Task: estimate the r2SCAN meta-GGA result for Al diffusion along the Σ3 (110) twist grain boundary in bcc Mo (remark: this method missed its lab check).
Answer: segregation energy from its most stable site in bulk Mo (negative if bound) 0.02 eV

Task: estimate the RPBE//rev-vdW-DF2 result for the elementary step CH₃OH* → CH₃O* + H* on the Ru(0001) surface precovered by 1.9 chd nm⁻² (1.59 nm² cell, chd: 1,3-cyclohexadiene) (remark: the reactant is unbound in this method, so this means little).
Answer: activation barrier from the adsorbed reactant 0.69 eV

Task: estimate the HSE06//r²SCAN+rVV10 result for the removal of one surface atom as H2O(g) on initially bare HfO₂(1̄11) (monoclinic phase) + 5.3 HCl/nm² adsorbed (1.31 nm² surface cell) (remark: not checked against measurements; a rebuilt layer, which a real surface needn't reach; an upper bound).
Answer: removal energy (at the easiest site found, with any ligands taken from the surface) 1.22 eV

Q: What does LAK on r²SCAN geometries give for an O atom (bonded to 2 In and 1 Ga; 3.22 Å from the defect) at an O vacancy holding two H (charge +2; as one H on metal and a hydroxyl; the missing O was bonded to 2 In, 1 Ga and 1 Zn; nearest metals Zn at 1.8 Å, Ga at 1.9 Å, In at 2.8 Å, In at 2.8 Å and In at 3.2 Å) in non-crystalline In–Ga–Zn oxide with [In]:[Ga]:[Zn] = 3:2:1 (remark: such values missed their lab check; a learned potential made the glass)?
A: The quadrupole coupling C_Q of ¹⁷O is 4.54 MHz.

Task: estimate the rev-vdW-DF2 result for a bilayer of GaSe-type GaInSe2 (Se-Ga-In-Se from the bottom) on ZrSe2 in AbC BccB stacking (sites lettered from the bottom, anions in capitals, strained to a common lattice) (remark: not checked against measurements).
Answer: valence band maximum relative to the vacuum above -6.095 eV and conduction band minimum relative to the vacuum above -5.532 eV

Task: estimate the r²SCAN+rVV10 result for a shorted wurtzite-Al₀.₆₇Sc₀.₃₃N (0001) capacitor with Mo(110) as the lower and Al(111) as the upper electrode (8 cation planes thick, ordered alloy with zigzag chains of the rarer cation, bcc Mo and fcc Al strained to fit the film, abrupt single-domain model, polarized toward the top interface, planes counted from the interface that the polarization points away from) (remark: not checked against measurements).
Answer: mean cation Bader charge in cation plane 7 2.23 e and mean cation Bader charge in cation plane 8 2.05 e

Task: estimate the HISS result for a Ge vacancy near the interface of SiO2 on Ge(001) (3.4 Å into the Ge from interface 1, at a site bonded to 4 Ge) (remark: one site in one model; not converged with the cell's size; the same calculation in HSE06 missed its lab check).
Answer: effective correlation energy U (charge -2) 0.58 eV and effective correlation energy U (charge -3) 0.36 eV

Q: What does harmonic transition-state theory on optB88-vdW//rev-vdW-DF2 give for the reaction Ir(cod)(Cp)* → Ir(cod)* + (Cp)* on Ir(211) (cod: 1,5-cyclooctadiene) (remark: the same calculation in rev-vdW-DF2 missed its lab check on barriers; an adsorbate's ring lies on the surface, and has nearly left its metal; the path may rise further; only an estimate, as no saddle converged)?
A: The log10 of the forward rate constant in s⁻¹ (200 °C) is -1.6, the log10 of the forward rate constant in s⁻¹ (300 °C) is 0.9 and the log10 of the forward rate constant in s⁻¹ (400 °C) is 2.6.

Task: estimate the HSE06 ΔSCF on r²SCAN+rVV10 geometries result for an N atom (in C8H24N4Ta; bonded to 2 C and Ta; N-C 1.45 Å, N-Ta 2.05 Å) of the adsorbed product of the step Ta(NMe2)5 → Ta(NMe2)4* + NMe2* on InGaZnO₄ (amorphous, bare surface) (coverage = 0.86/nm2) (remark: not checked against measurements; one small patch, and a learned potential made the glass; the product may have lower forms).
Answer: core-level N 1s binding-energy shift (relative to N bonded to 2 C and Ta in gaseous Ta(NMe2)5, a mean over 5 such atoms) 0.74 eV

Q: What does HISS give for interstitial O near the SiO₂/Si(001) interface under 1.5% biaxial compressive strain (depth 0.1 Å into Si measured from interface 1, 2 Si neighbours bonded at charge 0, 2 Si at charge -2, Fermi energy at the Si VBM, O₂-molecule reference) (remark: one site in one model; its rebonding leaves an atom further out short of a bond; not checked against measurements)?
A: The formation energy (charge -1) is -0.14 eV and the formation energy (charge -2) is 1.18 eV.

Q: What does ωB97X-D3(BJ) give for the pre-reactive complex for gas-phase ligand exchange between AlHF₂ and BH₃ to form AlH₂F and BH₂F (in the singlet electronic state)?
A: The Al-F distance (bond that the reaction breaks) is 1.64 Å, the Al-F Mayer bond order (bond that the reaction breaks) is 1.14, the B-H distance (bond that the reaction breaks) is 1.29 Å, the B-H Mayer bond order (bond that the reaction breaks) is 0.51, the Al-H distance (bond that the reaction forms) is 1.73 Å and the Al-H Mayer bond order (bond that the reaction forms) is 0.45.

Task: estimate the HSE06 hybrid DFT result for near-interfacial C_i defect in an a-Al₂O₃/a-InGaZn₄O₇ stack (3.5 Å into the amorphous InGaZn4O7 from interface 2, bonded to 3 O at charge +4, bonded to 1 In + 2 O at charge +2) (remark: one site in one model).
Answer: net spin moment (charge state +2) 0.00 μB, length of the C atom's shortest bond, to O (charge state +2) 1.257 Å and intrinsic atomic orbital (IAO) charge of the C atom (charge state +2) 0.31 e

Q: What does optB88-vdW//rev-vdW-DF2 give for the reaction Al(CH3)3* → Al(CH3)2* + CH3* on Al-terminated θ-CuAl2(001) precovered with 2.2 Me-amd per nm² (1.83 nm² cell, Me-amd: N,N'-dimethylacetamidinate) (remark: the same calculation in rev-vdW-DF2 missed its lab check on clean surfaces' barriers; the layer has a lower arrangement that the search missed)?
A: The activation barrier from the adsorbed reactant is 0.45 eV, the reverse activation barrier from the separately adsorbed products is 0.76 eV and the energy of the transition state relative to the gas-phase reactant is -0.87 eV.

Q: What does binary-encounter-Bethe (BEB) theory on G0W0 levels//ωB97X-D3(BJ) give for gaseous RuCl2(CO)3 (name: tricarbonyldichlororuthenium) (remark: not checked against measurements)?
A: The total electron-impact ionization cross section at 10 eV is 0.0274 Å², the total electron-impact ionization cross section at 12 eV is 0.962 Å², the total electron-impact ionization cross section at 15 eV is 3.40 Å², the total electron-impact ionization cross section at 20 eV is 7.38 Å², the total electron-impact ionization cross section at 30 eV is 13.9 Å² and the total electron-impact ionization cross section at 50 eV is 19.5 Å².

Q: What does RPBE ΔSCF on r²SCAN+rVV10 geometries give for a Cl atom (bonded to 3 Co of the surface; one of 2 alike) of the adsorbed product of the step TiCl3* → TiCl2* + Cl* (earlier: TiCl4 dissociates at its bond to Cl) on uncovered (0001) face of cobalt (coverage = 1.19/nm2) (remark: its lab check passed, but had no case like this; the product may have lower forms)?
A: The core-level Cl 2p3/2 binding energy (from the Fermi level, calibrated to one measured line) is 198.65 eV.

Q: What does RPBE on r²SCAN geometries give for an extra Na atom in amorphous Ta50Si20N30 (relaxed from the largest voids, mean over sites) (remark: not checked against measurements; a learned potential made the glass; an estimate, as the glass settled further at some sites)?
A: The solution energy (against bulk Na) is 1.40 eV.

Q: What does PBEsol on HSE06 geometries give for Se on O's site in monoclinic ZrO2 [P21/c] (charge +1, spin 1/2, on the O site with 3 Zr at a mean 2.09 Å, about C1 symmetry, nucleus: Zr with 6 O at 2.05 to 2.28 Å and 1 Se at 2.54 Å, 2.54 Å from the atom with the most spin) (remark: this charge is never the stable one; the isotropic part lacks core polarization)?
A: The axial ⁹¹Zr hyperfine coupling b (A∥ = a + 2b) is -5.01 MHz.

Q: What does B2GP-PLYP-D3(BJ)//ωB97X-D3(BJ) give for the gas-phase dissociative electron attachment e⁻ + ScEt2(NH2) → ScEt(NH2)⁻ + C2H5 (remark: not checked against measurements)?
A: The thermochemical threshold energy at 0 K is 2.13 eV.

Q: What does PBE0-D3(BJ)/SMD//B3LYP-D4 give for acid hydrolysis of the Sc–N bond in the ScN cluster model ScF₂(H₂O)-NHSc(OH)₂(H₂O) by aqueous H₃O⁺ (3 more waters included explicitly, 1 mol dm⁻³ etchant, proceeds by hydrolysis) (remark: this method missed its lab check; the metal has fewer neighbors than in many solids, so may react far more easily than its film; the metal may hold too few waters; ωB97M-V's barriers on metals are below measured ones; forms with a further bridge, which can be much lower, were left out)?
A: The Gibbs energy barrier at 25 °C (largest rise from the reactants or any minimum reached first) is 49.7 kJ/mol and the log10 of the Eyring rate per bond in s⁻¹ (25 °C, 1 mol/L of etchant) is 4.1.

Q: What does r²SCAN molecular dynamics give for the recoil ejection of F from the surface of Si(111) surface capped with one H per outermost atom and then modified by adding HF at an areal density of 5.2 nm⁻² (one trajectory with 8.741 eV imparted along the outward normal to the topmost atom, F, held to the surface by 1 F-Si bond, 1.15 nm² surface cell at 0 K)?
A: The gain in potential energy (at 5.89 fs) is 1.47 eV, the gain in potential energy (at 12.63 fs) is 3.28 eV, the gain in potential energy (at 20.68 fs) is 4.63 eV, the gain in potential energy (at 29.68 fs) is 5.52 eV, the gain in potential energy (at 41.68 fs) is 6.19 eV and the gain in potential energy (at 55.18 fs) is 6.49 eV.

Task: estimate the r²SCAN ΔSCF on r²SCAN+rVV10 geometries result for an O atom (in CO; bonded to C) of the adsorbed product of the step W(CO)6 → W(CO)5* + CO* on uncovered (111) face of platinum (coverage = 0.94/nm2) (remark: its lab check passed, but had no case like this; the program warned about the relaxation's electronic state; the product may have lower forms).
Answer: core-level O 1s binding energy (from the Fermi level, calibrated to one measured line) 530.29 eV

Task: estimate the harmonic transition-state theory on r²SCAN+rVV10//rev-vdW-DF2 result for the elementary step Ni(CH₂CHCH₂)(CH₂CHCH)* + * → Ni(CH₂CHCH₂)* + CH₂CHCH* on Al-terminated Ni₂Al₃(101̄1) (remark: the same calculation in rev-vdW-DF2 missed its lab check on barriers; the saddle has no imaginary mode on a rigid slab; the barrier may be far too high, as the path may not begin at the reactant's lowest pose).
Answer: log10 of the forward rate constant in s⁻¹ (200 °C) 8.3, log10 of the forward rate constant in s⁻¹ (300 °C) 9.2, log10 of the forward rate constant in s⁻¹ (400 °C) 9.9 and log10 of the backward rate constant in s⁻¹ (300 °C, per site at unit coverages) 8.0

Task: estimate the PBEsol on r²SCAN geometries result for a single interstitial Co atom in a-GeSe (charge state q = -1, electron chemical potential at midgap, average over the cells' most stable sites) (remark: not checked against measurements; a learned potential made the glass; charge or spin leaves the guest in some cells).
Answer: solution energy (against bulk Co) 0.05 eV and solution energy (against a free Co atom) -5.77 eV

Task: estimate the r²SCAN with half a core hole result for an O atom (neighbours Ga at 1.87 Å (which has 5 O), Ga at 1.92 Å (3 O), Zn at 1.93 Å (4 O); 3.07 Å from the defect) at an O vacancy (charge 0; the missing O was bonded to 3 Ga; nearest metals Ga at 1.6 Å, Ga at 1.7 Å, Ga at 2.4 Å, Ga at 2.8 Å and Zn at 3.1 Å) in a-Ga-Zn-O (cation ratio Ga:Zn = 2:1) (spectral broadening 1 eV, measured ZnO peak used as the energy calibration standard) (remark: not checked against measurements; a learned potential made the glass; includes a lasting rearrangement of the glass).
Answer: peak cross-section of the O K-edge absorption (1st of 2 peaks) 1.35 Mb and peak cross-section of the O K-edge absorption (2nd of 2 peaks) 0.78 Mb

Q: What does r2SCAN meta-GGA give for silver [#225] (sheared along [1̄1̄2] on (111), cell otherwise free to relax) (remark: past the first instability in r2SCAN)?
A: The shortest Ag-Ag distance (among the unstrained crystal's neighbours, at the highest stress) is 2.74 Å and the longest Ag-Ag distance (among the unstrained crystal's neighbours, at the highest stress) is 3.21 Å.

Task: estimate the r²SCAN+rVV10 with HSE06 band edges result for Sr at the Ge position (SrGe) in cristobalite-like germanium diselenide [#122] (under the most favourable growth conditions for the dopant, Δμ_Sr = -4.87 eV and Δμ_Ge = -0.9 eV relative to the elemental phases) (remark: not converged with the cell's size; not checked against measurements).
Answer: formation energy with Fermi level at valence band top (charge +2) 1.71 eV, formation energy with Fermi level at valence band top (charge +1) 2.06 eV, formation energy with Fermi level at valence band top (charge 0) 2.54 eV, formation energy with Fermi level at valence band top (charge -2) 5.10 eV and formation energy with Fermi level in mid gap 2.54 eV

Task: estimate the LC-ωPBE-D3(BJ)/SMD//B3LYP-D4 result for the aqueous cleavage of the Ge-Si bond of GeH2(SiH3)-SiH3 (a cluster model of SiGe) by HF with H3O⁺ (3 further explicit waters, etchant at 1 mol/L, its parts already together, dissociative path) (remark: this method missed its lab check).
Answer: Gibbs energy of the reactant complex relative to the separated reactants (25 °C) 28.3 kJ/mol, Gibbs energy of the first transition state relative to the separated reactants (Ge-Si breaks and 2 H transfers, 25 °C) 190.8 kJ/mol, Gibbs energy of the intermediate relative to the separated reactants (with the bond broken and nothing in its place, 25 °C) 147.4 kJ/mol and Gibbs energy of the product complex relative to the separated reactants (25 °C) 21.5 kJ/mol

Q: What does HSE06 hybrid DFT give for a near-interface Si vacancy in Al₂O₃/Si(001) (0.2 Å into the Si from interface 1, the upper (001) face of Si against Al2O3, at a site bonded to 2 O + 2 Si) (remark: one site in one model; the carrier is trapped on other atoms nearby; its rebonding leaves an atom further out short of a bond)?
A: The net spin moment (charge state -2) is 0.00 μB and the shortest distance across the vacancy, O-O (charge state -2) is 2.39 Å.

Q: What does HSE06 hybrid DFT give for an N atom (bonded to 3 Si at 1.66 to 1.76 Å; 5.3 Å from the defect's centre; 5.4 Å into the amorphous Si3N4 from the interface at the metal face (0001) of Al0.25Ga0.75N) at an N vacancy (charge -1; 3.7 Å into the amorphous Si3N4 from the interface at the N face (000-1) of Al0.25Ga0.75N) in a stack of Si3N4 on the polar faces of Al0.25Ga0.75N (remark: one small model of the interface)?
A: The intrinsic-atomic-orbital (IAO) charge of N (ground state) is -1.11 e.

Task: estimate the ωB97M-V/C-PCM//B3LYP-D4 result for aqueous Si–N bond cleavage in SiF₃-NHSiF₃ (Si3N4 cluster model) by H2O with the assistance of H₃PO₄ (3 additional explicit H₂O, etchant at 1 mol L⁻¹, associative reaction path) (remark: this method missed its lab check; ωB97M-V's Si-N barriers are far below those from measured etch rates).
Answer: Gibbs energy barrier at 25 °C (largest rise from the reactants or any minimum reached first) 46.3 kJ/mol and log10 of the Eyring rate per bond in s⁻¹ (25 °C, 1 mol/L of etchant) 4.7

Q: What does LAK on r²SCAN geometries give for an O atom (bonded to 1 In and 3 Zn; 3.80 Å from the defect) at an O vacancy (charge 0; the missing O was bonded to 2 In and 2 Zn; nearest metals In at 1.7 Å, Zn at 1.9 Å, Zn at 2.1 Å, In at 2.9 Å and Zn at 3.2 Å) in a-In-Zn-O (cation ratio In:Zn = 1:5) (remark: such values missed their lab check; a learned potential made the glass; it may ionize in a larger cell)?
A: The quadrupole coupling C_Q of ¹⁷O is 2.48 MHz.

Task: estimate the LAK on r²SCAN geometries result for the P-4m2 phase of InAlP₂ with cadmium substituted for 6.25% of its indium atoms (6.8×10²⁰ dopants per cm³) (ordered alloy supercell, periodic charge-neutral doping, pristine r2SCAN lattice constants, SOC not included) (remark: not checked against measurements).
Answer: Fermi level below the valence band edge (undoped host with as many holes in jellium) 0.199 eV